We ran LAK on Y3Pd4 [R-3, rhombohedral] (r2SCAN-optimized geometry) and found that its ρ₀λ product along a (constant mean free path approximation) is 26.7 ×10⁻¹⁶ Ω m², its ρλ along the c axis at constant λ is 24.5 ×10⁻¹⁶ Ω m² and its ρλ product (constant mean free path, from the direction-averaged conductivity) is 25.9 ×10⁻¹⁶ Ω m².
When the reaction O-H* + AlMe2(OiPr) → O-AlMe(OiPr)* + CH4 (first ligand exchange) on OH-terminated amorphous InGaZnO4 (6.9 OH nm⁻²) (1.16 nm² supercell) is calculated with r²SCAN+rVV10 (remark: one patch of a glass that a learned potential made; the saddle covers only part of the step; charges from the smooth valence density), the q_Bader(reacting H) at the TS is 0.35 e, the q_Bader(reacting Al) at the TS is 2.39 e and the q_Bader(reacting C) at the TS is -0.48 e.
When the [FeF2(H2O)4]⁺/⁰ couple in water is calculated with r²SCAN-D4/SMD//B3LYP-D4 with 12 explicit outer waters (remark: the method's mean absolute error on like measurements is 0.30 V), the standard electrode potential relative to the standard hydrogen electrode (SHE) is 0.11 V.
When vacant O site in amorphous In–Ga–Zn oxide (In:Ga:Zn = 1:3:2) (independent structural model 7 with 168 atoms) is calculated with DD-PBE0 + transition-state theory with r²SCAN prefactors (remark: a learned potential made the glass; not checked against measurements), the activation energy for defect diffusion (charge +2, 100–400 °C) is 1.40 eV and the log10 of the Arrhenius prefactor of the diffusivity in cm²/s for charge +2 between 100 and 400 °C is -1.1.
We ran RPBE on r²SCAN+rVV10 geometries on one W atom on free-standing pristine monolayer 1T-PtS2 (remark: not checked against measurements; assumes that the spin changes freely) and found that its through-sheet diffusion barrier from where the atom lands is 1.98 eV.
We ran r²SCAN on monoclinic β-Ga2O3 (C2/m) with 4.17% of the Ga atoms replaced by In (1.6×10²¹ cm⁻³) (ordered array of neutral impurities, 6 nearest-neighbor O, pure host's r2SCAN lattice, local symmetry C_s, spin-orbit coupling neglected) (remark: not checked against measurements) and found that its change in VBM energy due to doping, with the host atom cores as reference is -0.012 eV, its spectral weight retained by the valence band edge is 97 %, its In contribution to the valence band maximum is 0.4 %, its doping-induced conduction band edge shift (aligned at the host cores) is 0.017 eV, its CBM spectral weight is 99 % and its In character of the CBM is 3.6 %.
We ran binary-encounter-Bethe (BEB) theory on Hartree-Fock orbitals with an ωB97M-V threshold on gaseous AsCl2(SH) (name: dichloro(sulfanyl)arsine) (remark: not checked against measurements) and found that its ionization rate constant K_iz for Maxwellian electrons at T_e = 2 eV is 3.1e-16 m³/s, its ionization rate constant K_iz for Maxwellian electrons at T_e = 3 eV is 2.8e-15 m³/s, its ionization rate constant K_iz for Maxwellian electrons at T_e = 5 eV is 1.9e-14 m³/s and its ionization rate constant K_iz for Maxwellian electrons at T_e = 10 eV is 9.7e-14 m³/s.
We ran ωB97X-D3(BJ) on gaseous AlH2(hmds)⁺ (doublet, cation of: (bis(trimethylsilyl)amido)dihydridoaluminium) and found that its Al–H interatomic distance (central atom to ligand) is 1.566 Å, its d(Al–N) is 1.879 Å, its θ_H-Al-H is 134 deg and its H–Al–N angle is 113 deg.
We ran r²SCAN on Ga2O3 [C2/m] (β-gallia-type structure, axes b < c < a, β = 104°, in shear on (001) along [010], other stresses relaxed) and found that its lowest phonon frequency at 8.8% shear strain (small-supercell wavevectors, translational modes excluded, negative if imaginary) is 2.68 THz.
When the reaction O-H* + benzaldehyde → O-(benzaldehyde·H)* on amorphous SiO2 with a methylated surface, used as a model of SiOCH, having 2.8 Si-CH3 and 1.4 OH per square nanometer (surface cell area 1.45 nm², p = 10 Pa) is calculated with transition-state theory on optB88-vdW//r²SCAN+rVV10 (remark: r2SCAN+rVV10 missed its lab check on sticking probabilities; a lower, reacted state exists; one patch of a glass that a learned potential made; the product can fall back, so it assumes a further step that takes 1 s; the slab may have a lower form), the log10(r_net / s⁻¹) per site at 150 °C, competing reactions neglected is -8.3, the log10(r_net / s⁻¹) per site at 250 °C, competing reactions neglected is -9.4, the log10(r_net / s⁻¹) per site at 350 °C, competing reactions neglected is -10.2 and the log10(r_net / s⁻¹) per site at 450 °C, competing reactions neglected is -10.7.
We ran LDA on polar orthorhombic ZrO2 (space group 29) with cation-site Mg at 3.12% and compensating O vacancies on 1.56% of the O sublattice ((111)-oriented film at +1% biaxial strain, single Zr31MgO63 special quasirandom structure, lowest unconstrained polarization-switching path found for 32 formula units) (remark: not checked against measurements; its saddle is one of uniform reversal) and found that its energy barrier for polarization reversal is 19.4 meV per formula unit.
We ran LC-ωPBE-D3(BJ)/SMD//B3LYP-D4 with no outer waters on the aqueous conversion of [MoO2(C2H2O4)(C2O4)(OH)]⁻ (distorted octahedral, singlet, ligand bound by 3 carboxyl O, protonated at carboxyl O ×2) to [MoO2(C2HO4)(C2O4)(H2O)]⁻ (octahedral, singlet, ligand bound by 3 carboxyl O, protonated at carboxyl O) (balanced by liquid water; ligand, in any protonation state: oxalate) (remark: not checked against measurements) and found that its ΔG°(25 °C) is 6.3 kJ/mol.
When Cl at the Σ5 (310)[001] symmetric tilt grain boundary in bcc Mo (substituting on the most open Mo site, one solute atom per 0.78 nm²) is calculated with r²SCAN (remark: this method missed its lab check), the dopant or impurity segregation energy, bulk Mo substitutional site as zero (negative if trapped) is -1.61 eV.
When gaseous ZrO(OH) (name: hydroxooxozirconium) is calculated with ωB97M-V without VV10//ωB97X-D3(BJ) (remark: not checked against measurements), the α_iso (static, electronic) is 15.0 Å³.
When barium substituting for aluminum at the 180-degree domain wall on (10-10) in wurtzite AlN (IDB* (zigzag) domain wall, total defect charge q = -1, one per 93 Å² of wall area, no bowing or kinks during wall motion) is calculated with HSE06 on r²SCAN+rVV10 geometries (remark: not checked against measurements; uncorrected for its images' field, which can attract the wall), the energy barrier for the DW to step through the point defect, easy direction of motion is 3.864 eV, the energy barrier for the DW to step through the point defect, hard direction of motion is 3.973 eV, the overall activation energy for the domain wall to cross the defect, easier direction is 4.109 eV and the overall energy barrier for the domain wall to pass the defect, harder direction is 4.218 eV.
When [NbO(C4H4O6)(OH)2]⁻(aq) (octahedral, singlet, ligand bound by 1 alcohol OH and 2 carboxyl O, protonated at alcohol O and coordinated alcohol O; ligand, in any protonation state: L-tartrate) is calculated with B3LYP-D4/C-PCM with 12 explicit outer waters, the average bond distance between Nb and the carboxyl O of the ligand is 2.115 Å, the mean bond length from Nb to the ligand's alcohol OH is 2.359 Å, the mean bond length ⟨Nb–O_oxo⟩ is 1.756 Å, the mean niobium–oxygen distance for coordinated OH⁻ is 1.950 Å, the number of H-bonds donated to outer-shell waters is 3 and the H-bond count with outer waters (solute as acceptor) is 8.
We ran RPBE//rev-vdW-DF2 on SiBr2CH3(ads) on Si-terminated TiSi2(111), C54 phase (remark: the same calculation in rev-vdW-DF2 missed its lab check) and found that its formation energy ΔE_f with respect to gaseous CH4, SiH4, HBr and H2 is -1.07 eV.
When the transition state in the aqueous cleavage of the Si-H bond of Si(SiH3)3-H (a cluster model of silicon) by HF (3 further explicit waters, etchant at 1 mol/L, direct path with no adduct; at this point: Si-F forms, Si-H breaks and 4 H transfers) is calculated with B3LYP-D4/C-PCM, the r(Si–H_leaving) is 1.811 Å, the magnitude of the unstable-mode frequency is 539 cm⁻¹, the incipient Si–F bond length is 1.768 Å and the angle between the forming bond and the leaving-group bond is 175 deg.
We ran r²SCAN on Zn on Ga's site next to interstitial H in wurtzite GaN [P63mc] (charge 0) (remark: such values missed their lab check, which had only other elements) and found that its initial-state contribution to the Ga 2p XPS binding-energy shift from the pristine crystal, averaged over 3 atoms 3.0 Å from the defect centre is 0.12 eV, its initial-state contribution to the Ga 2p XPS binding-energy shift from the pristine crystal, averaged over 3 atoms 3.2 Å from the defect centre is -0.11 eV and its initial-state contribution to the Ga 2p XPS binding-energy shift from the pristine crystal, averaged over 3 atoms 3.5 Å from the defect centre is 0.01 eV.
When the aqueous conversion of [Cd(C6H5O7)(H2O)5]⁻ (capped trigonal prismatic, singlet, ligand bound by 1 alcohol OH and 1 carboxyl O, protonated at coordinated alcohol O) to [Cd(C6H5O7)(H2O)3]⁻ (octahedral, singlet, ligand bound by 1 alcohol OH and 2 carboxyl O, protonated at coordinated alcohol O) (balanced by liquid water; ligand, in any protonation state: citrate) is calculated with r²SCAN-D4/SMD//B3LYP-D4 with no outer waters (remark: not checked against measurements), the ΔG°(25 °C) is -4.3 kJ/mol.
When the I2 stacking fault on (0001) in a random wurtzite Al0.75Sc0.25N alloy (before any segregation) is calculated with PBEsol on r²SCAN geometries (remark: the same calculation in r2SCAN missed its lab check), the fault energy is 405 mJ/m².
When the Si(Ge) defect in diamond-cubic germanium [Fd-3m, cubic] (charge-neutral) is calculated with HSE06 (partly with r²SCAN force constants) + T-matrix and Boltzmann transport (remark: the same calculation in r2SCAN missed its lab check), the phononic thermal conductivity at 300 K with 1 × 10¹⁷ defects per cubic centimeter is 66.5 W/(m·K), the lattice thermal conductivity at 300 K for a defect concentration of 1 × 10¹⁸ cm⁻³ is 66.4 W/(m·K), the lattice thermal conductivity (LTC) with 1 × 10^19 defects/cm^3 at T = 300 K is 65.5 W/(m·K), the κ_latt(300 K) at a defect concentration of 1×10²⁰ cm⁻³ is 58.8 W/(m·K) and the lattice thermal conductivity at 300 K for a defect concentration of 1 × 10²¹ cm⁻³ is 38.1 W/(m·K).
We ran ωB97M-V/SMD//B3LYP-D4 on Si-Si cleavage by F⁻(aq) in SiGe modeled as the SiH(GeH3)2-SiH3 cluster (microsolvated by 3 extra waters, 1 mol/L etchant, associative route) (remark: this method missed its lab check; the vibrations don't confirm a saddle) and found that its Gibbs free energy of the first transition state (Si-F bond formation) relative to the separated reactants at 25 °C is 56.2 kJ/mol.
We ran rev-vdW-DF2 on SiH2 adsorbed on the Ir (111) facet and found that its shortest Si-Ir distance (adsorbate Si, surface Ir) is 2.38 Å and its adsorbate Si–H bond length is 1.50 Å.